BeKSe3V [Cmcm, no. 63] by r²SCAN -> conduction-band effective mass 1.50 m0
Ca3Mn7O24Sr5Ti [Cm, no. 8] by r2SCAN+U -> electric field gradient Vzz at Ti -0.196 ×10²¹ V/m², Ti quadrupolar asymmetry parameter ηQ 0.20, Ti quadrupolar coupling constant CQ (absolute value) 1.17 MHz, frequency of the uppermost Ti NQR line 0.250 MHz
CaMg2NpO6 [R3, no. 146] by r2SCAN+U -> convex hull distance ΔE_hull 63 meV/atom, mass density 5.65 g/cm3
ordered Ba0.25Sr0.75ZrO3 [Pm, no. 6] by r2SCAN shifted to the HSE06 gap -> zero-frequency electronic refractive index 2.00, electronic dielectric constant 3.99, refractive index at 589 nm 2.04, double refraction at long wavelengths 0.012, Δn at 589 nm 0.012, Abbe's number 37